First-principles data

* clean Ge(001)-(2×1) surface, reaction GeH3CH3(g) → GeH2CH3* + H* (dissociative adsorption) at the two atoms of one dimer (bare Ge and bare Ge), A = 2.56 nm² per surface cell: r2SCAN+rVV10 (remark: not checked against measurements) adsorption energy before reaction (negative if bound) -0.57 eV, reaction energy (from the separated reactants to the product) -1.76 eV
* scandium trialuminide (#221), random substitution of aluminum by iridium, concentration 16% on the aluminum sublattice, 12.0 per 100 sites overall: r2SCAN on PBEsol geometries rough share of the projected density of states at the Fermi level (on Sc) 47 %, rough share of the projected density of states at the Fermi level (on Al) 19 %, rough share of the projected density of states at the Fermi level (on Ir) 34 %
* aqueous Si(SiH3)2F-H + NH2O⁻ reaction (Si-H cleavage, Si cluster model), plus 3 explicit H2O, etchant conc. 1 M, proceeding associatively on a path other than the lowest found: PBE0-D3(BJ)/SMD//B3LYP-D4 (remark: this method missed its lab check; rough, as a constrained structure stands in for a saddle) Gibbs energy barrier at 25 °C (largest rise from the reactants or any minimum reached first) 73.8 kJ/mol
* sapphire (aluminum(III) oxide), pair made of a carbon substitutional on aluminum and a calcium substitutional on aluminum, charge -1, spin 1/2, about C1 symmetry, nucleus: Al with 6 O at 1.80 to 2.10 Å, 3.16 Å from the atom with the most spin: hybrid DFT (HSE06) quadrupole coupling eQVzz/h of ²⁷Al 5.52 MHz, field-gradient asymmetry η 0.23, net spin on the atom (in its Voronoi cell) 0.007 electrons, net s spin on the atom (in its PAW sphere) 0.002 electrons, net p spin on the atom (in its PAW sphere) 0.003 electrons, net d spin on the atom (in its PAW sphere) 0.001 electrons
* wurtzite AlN (P63mc), Be on Al's site next to Mg on Al's site, charge 0, spin 1, about C1 symmetry, nucleus: Al with 4 N at 1.83 to 1.89 Å, 1.89 Å from the atom with the most spin: r2SCAN on HSE06 geometries (remark: the sign means little, as η is near 1) quadrupole coupling eQVzz/h of ²⁷Al 4.91 MHz
* a-InGaO (In:Ga = 2:1), O atom (neighbours Ga at 1.89 Å (which has 5 O), Ga at 1.90 Å (4 O), In at 2.18 Å (5 O)), undefected host, quenched structure no. 1, broadening width 1 eV, energies corrected to reproduce the experimental peak in ZnO: r2SCAN with half a core hole (remark: such values missed their lab check; a learned potential made the glass) onset of the O K-edge absorption (where the cross-section reaches 0.25 Mb) 532.06 eV, centroid of the O K-edge absorption (over 528 to 548 eV) 538.98 eV, peak energy of the O K-edge absorption (1st of 3 peaks) 534.6 eV, peak energy of the O K-edge absorption (2nd of 3 peaks) 538.7 eV, peak energy of the O K-edge absorption (3rd of 3 peaks) 546.0 eV
* 3C-SiC (F-43m), Rh on Si's site, 3C polytype, charge 0, spin 1/2, about C3v symmetry, nucleus: Si with 4 C at 1.86 to 1.89 Å, 3.12 Å from the atom with the most spin, mean of 3 alike: PBEsol on HSE06 geometries net spin on the atom (in its Voronoi cell) 0.018 electrons
* Be-substituted wurtzite ZnO (8.33% cation-site substitution), (0001) film, in-plane biaxial strain +3%, a single quasi-random Zn44Be4O48 configuration: r2SCAN+rVV10 mean Bader charge of Zn 1.29 e, mean Bader charge of Be 1.77 e, mean Bader charge of O -1.33 e
* clean Rh(111), surface Rh atom (bonded to 9 Rh, and to Cl of the adsorbate; 0.2 Å above the adsorbate-free surface's top heavy atom; one of 3 alike) beside intact adsorbed InCl3, at a coverage of 1.01/nm²: r2SCAN on r2SCAN+rVV10 geometries (remark: at best metastable, as a reacted form is lower) Bader charge of Rh (ground state) 0.10 e, Bader charge of Rh (with the core hole, counting its charge) -0.03 e
* ordered Ga0.5Al0.5Sb (#115), manganese substitutional on aluminum, atomically ordered alloy, each species in equilibrium with its pure elemental phase: r2SCAN+rVV10 with HSE06 band edges (remark: not checked against measurements) formation energy with Fermi level in mid gap 0.67 eV, most stable charge with Fermi level in mid gap -1 e
* MgZn3Se4 (P-43m), interstitial Ag, an ordered alloy: hybrid DFT (HSE06) distance from the Ag atom to its nearest neighbour, Se (charge +1) 2.61 Å
* H solutes at the symmetric Σ3 (111)[1-10] tilt boundary in bcc W, solute in interstitial positions, 2.87 per nm² of boundary area: LAK + Landauer transport (remark: the same calculation in r2SCAN missed its lab check on pure metals' clean boundaries; may not be converged) specific resistance added to the clean boundary's 0.13 fΩ m², specific resistance 1.80 fΩ m², mean electron reflection probability 57.1 %, Landauer conductance per area 0.3162 ×10¹⁵ S/m²
* homogeneous gas reaction in which BBr3 and SiH(CH3)3 swap ligands to yield BHBr2 and SiBr(CH3)3: transition-state theory with Eckart tunneling on ωB97M-V//ωB97X-D3(BJ) (remark: not checked against measurements) log10 of the reaction probability per collision (100 °C, high-pressure limit) -11.1, log10 of the reaction probability per collision (200 °C, high-pressure limit) -9.9, log10 of the reaction probability per collision (300 °C, high-pressure limit) -9.1, log10 of the reaction probability per collision (400 °C, high-pressure limit) -8.5
* atomic N on the stepped Ru(10-15) surface, the most weakly bound atom of an adsorbed layer of 9.9 N atoms/nm² (10 per cell), with the others left on the surface, most stable site: rev-vdW-DF2 (remark: metastable, as a structure with two adatoms bonded lies lower) height of N above the clean surface's top atoms -0.13 Å, distance from N to the nearest Ru 1.88 Å, distance from N to the nearest other N of the layer 2.72 Å, Bader charge of N -0.78 e
* breakdown of CF3C(O)CC(CF3)O already adsorbed on iridium (100) into CC(CF3)O* and CF3CO*: rev-vdW-DF2 (remark: not checked against measurements) reaction energy (each species adsorbed separately) -0.22 eV
* zinc blende cadmium(II) telluride (#216), pair made of an arsenic substitutional on tellurium and a chlorine substitutional on tellurium, energetically preferred configuration in each charge state: DD-r2SCAN (remark: not checked against measurements) relaxation volume (charge 0) -15.2 Å³, slope of the formation energy with tensile biaxial strain in the (001) plane (charge 0, minimum over orientations) 26 meV/%, slope of the formation energy with tensile biaxial strain in the (001) plane (charge 0, maximum over orientations) 27 meV/%, slope of the formation energy with tensile strain under uniaxial stress along [110] (charge 0, minimum over orientations) 4 meV/%, slope of the formation energy with tensile strain under uniaxial stress along [110] (charge 0, maximum over orientations) 21 meV/%